First-principles data

Crystal; Space group; Functional; Remark; Undoped carriers of each sign (300 K) [per cm³]; Undoped carriers of each sign (600 K) [per cm³]; Undoped carriers of each sign (900 K) [per cm³]
As2 Ba1 P1; C2/m; r²SCAN + SOC; The undoped crystal's own electrons and holes change the coefficient by 10 μV/K or more up to 10¹⁸ per cm³ at 600 K and up to 10¹⁹ at 900 K, and the second set's often at heavier doping and lower temperature too. Those values, of which some even have their sign reversed, hang on the gap, and on giving electrons and holes the same relaxation time. r2SCAN usually makes a gap too narrow. HSE06 gives these bands a gap of 0.91 eV; 1e+14; 1.3e+17; 2.1e+18